With r2SCAN, we obtain for La3NiIr2Sn3 in P-62m, No. 189 an unscreened plasma energy of the conduction electrons of 2.91 eV, a lowest of the three principal unscreened plasma energies of 2.37 eV, a lowest plasmon frequency of 14.14 eV, an opaque-surface solar absorptance α_sol of 47 %, a visible light transmittance of a 10 nm film of 25 % and an energy width ΔE of the hyperbolic window of 0.00 eV. With r2SCAN, we obtain for cubic double perovskite NaBa2OsO6 an unscreened plasma energy of the conduction electrons of 1.10 eV, a lowest plasmon frequency of 0.81 eV, a width of the transparent window on the high-energy side of the plasmon of 1.30 eV, an opaque-surface solar absorptance α_sol of 76 %, a visible light transmittance of a 10 nm film of 73 % and an avg. Im ε_inter for λ from 800 to 2500 nm of 0.17.